{"compound": "amorphous InGaZnO_x (In/Ga/Zn molar ratio 1/2/1)", "system": "O atom (bonded to 1 In and 2 Ga; 3.09 Å from the defect) at an O vacancy holding two H (charge +2; as one H on metal and a hydroxyl; the missing O was bonded to 1 In, 2 Ga and 1 Zn; nearest metals Zn at 1.8 Å, In at 2.0 Å, Ga at 2.4 Å, Ga at 2.8 Å and Ga at 3.2 Å)", "method": "r²SCAN", "remark": "such values missed their lab check; a learned potential made the glass; includes a lasting rearrangement of the glass", "electric quadrupole coupling constant C_Q of the O-17 nucleus [MHz]": 5.63, "electric-field-gradient (EFG) asymmetry η": 0.18}
{"compound": "a-InGaZnO4 (low density, 5.24 g/cc)", "system": "O atom (bonded to 1 In and 2 Ga at 1.86 to 2.17 Å), pristine structure from quench run 8", "method": "r2SCAN with semicore states", "remark": "such values missed their lab check; a learned potential made the glass", "electric quadrupole coupling constant C_Q of the O-17 nucleus [MHz]": 5.55}
{"compound": "the reaction Ta(NH2)Br3* → Ta(HBr)(NH)Br2* on N-terminated ε-TaN(10-11)", "method": "harmonic transition-state theory on optB88-vdW//rev-vdW-DF2", "remark": "the same calculation in rev-vdW-DF2 missed its lab check on barriers; only an estimate, as no saddle converged", "base-10 logarithm of the forward reaction rate constant in s⁻¹ at 200 °C": -4.7, "base-10 logarithm of the forward reaction rate constant in s⁻¹ at 300 °C": -1.5, "base-10 logarithm of the forward reaction rate constant in s⁻¹ at 400 °C": 0.8, "decadic logarithm of the backward rate coefficient in s⁻¹ at 300 °C": 7.7}
{"compound": "intermediate of the gas-phase ligand exchange Ni(CH2CHCH2)Cp + AlH3 → NiH(CH2CHCH2) + AlH2Cp", "system": "on the singlet surface, new bonds made with the old ones still present", "method": "ωB97X-D3(BJ)", "Al-C bond distance (bond that forms during the reaction) [Å]": 2.11, "bond order (Mayer) of the Al–C bond formed on going from reactants to products": 0.82}
{"compound": "bare TiN(100) slab", "system": "reaction AlMe2(OiPr) → AlMe(OiPr)* + Me* (AlMe2(OiPr) = isopropoxodimethylaluminium), lateral cell area: 1.16 nm²", "method": "rev-vdW-DF2//r2SCAN+rVV10", "remark": "not checked against measurements", "reaction energy before product desorption, relative to the separated reactants [eV]": -1.07}
{"compound": "amorphous Al2O3 surface with 7.2 fluorine atoms per square nanometer", "system": "etch step HF(g) → F (on 1 Al) + H (on 1 O) (HF splitting its H-F bond, starting over Al and O), periodic slab with a lateral area of 1.11 nm²", "method": "transition-state theory on r2SCAN+rVV10", "remark": "not checked against measurements; one patch of a glass that a learned potential made; the surface is metastable, as it has a lower form", "common logarithm of the rate coefficient in s⁻¹ for crossing the barrier from the adsorbed state at 25 °C": 6.8, "common logarithm of the rate coefficient in s⁻¹ for crossing the barrier from the adsorbed state at 250 °C": 9.5, "common logarithm of the rate coefficient in s⁻¹ for crossing the barrier from the adsorbed state at 600 °C": 11.0}
{"compound": "hydrogenated amorphous silicon carbide (SiC:H) with 42% H (modelled as Si40C44H60)", "system": "reaction Si-Si + H2O → Si-OH + H-Si of one molecule with one Si-Si bond, lowest found in a search over such bonds", "method": "r2SCAN on r2SCAN+rVV10 geometries", "remark": "barely checked against measurements; the glass is a bond-switching model; probably about 0.2 eV too low, to judge by coupled cluster on molecules", "transition-state energy relative to the gas-phase molecule and pristine glass [eV]": 1.47}
{"compound": "*BH2Cl → *BHCl + *H over W(110)", "method": "RPBE//rev-vdW-DF2", "remark": "not checked against measurements", "ΔrE for separately adsorbed species [eV]": -0.14}
{"compound": "SiMe3F adsorbed on hydroxylated monoclinic HfO2(-111), with 2.3 terminal OH and 2.3 bridging OH per nm²", "system": "coverage 0.76 per nm², intact", "method": "HSE06-D3//r2SCAN+rVV10", "remark": "not checked against measurements; at best metastable, as a reacted form is lower in r2SCAN+rVV10", "adsorption energy E_ads (negative = exothermic) [eV]": -1.10}
{"compound": "dissociation of SiHN(C(CH3)(NCH3))(CH3)* into Me-amd* and SiH* on Ir(111)", "system": "Me-amd: N,N'-dimethylacetamidinate", "method": "rev-vdW-DF2", "remark": "this method missed its lab check", "activation barrier relative to the adsorbed reactant [eV]": 0.23}
{"compound": "C-for-Si substitution in the near-interface region of SiO2 on polar-oriented 4H-SiC", "system": "C-coordinated site (CN = 4) in 4H-SiC, d = 1.4 Å from interface 2, (000-1) C face in contact with SiO2", "method": "TASK", "remark": "one site in one model; a metastable level in HSE06; includes a wider rearrangement of the stack; the same calculation in HSE06 missed its lab check", "(+2/+1) charge transition level above the VBM of 4H-SiC [eV]": 0.85}
{"compound": "clean (0001) surface of ruthenium", "system": "(ethylcyclopentadienyl)(pyrrolyl)ruthenium adsorbed on a full inhibitor layer of (dimethylamino)trimethylsilane (bound by SiMe3(NMe2) → SiC5H14N* + ½ H2; 1.9 per nm²), lateral cell area 1.57 nm², under 10 Pa of gas", "method": "transition-state theory on optB88-vdW//r2SCAN+rVV10", "remark": "not checked against measurements; with estimated vibrations", "log10 θeq of the intact molecule at 250 °C, neglecting reactions": -6.9}
{"compound": "diamond cubic Si", "space_group": "Fd-3m", "system": "Ga–vacancy pair, charge -1, spin 1, about C3v symmetry, nucleus: Si with 4 Si at 2.36 to 2.37 Å, 3.98 Å from the atom with the most spin, mean of 3 alike", "method": "HSE", "remark": "the isotropic part lacks core polarization", "²⁹Si A-tensor principal component of least magnitude [MHz]": -8.55, "intermediate-magnitude principal value of the ²⁹Si hyperfine tensor [MHz]": -8.82, "largest-magnitude principal component of A(²⁹Si) [MHz]": -13.6}
{"compound": "ZrO2", "space_group": "Pca21", "system": "Mo on Zr's site", "method": "HSE", "luminescence band width at 300 K for capture of an electron by the defect with charge +1 [eV]": 0.70}
{"compound": "the gas-phase abstraction Ru(C2H5)Cp(CO)2 + NH2 → Ru(C2H4)Cp(CO)2 + NH3", "method": "transition-state theory with Eckart tunneling on PW6B95-D3(BJ)//ωB97X-D3(BJ)", "remark": "not checked against measurements", "base-10 logarithm of the limiting high-pressure rate constant k∞ in cm³ molecule⁻¹ s⁻¹ at 100 °C": -14.8, "base-10 logarithm of the limiting high-pressure rate constant k∞ in cm³ molecule⁻¹ s⁻¹ at 200 °C": -14.6, "base-10 logarithm of the limiting high-pressure rate constant k∞ in cm³ molecule⁻¹ s⁻¹ at 300 °C": -14.4, "base-10 logarithm of the limiting high-pressure rate constant k∞ in cm³ molecule⁻¹ s⁻¹ at 400 °C": -14.2}
{"compound": "the reaction SiHI* → SiH* + I* on Si-terminated hexagonal MoSi2(10-11)", "method": "optB88-vdW//rev-vdW-DF2", "remark": "not checked against measurements; the surface itself rearranges", "ΔrE for separately adsorbed species [eV]": -0.50}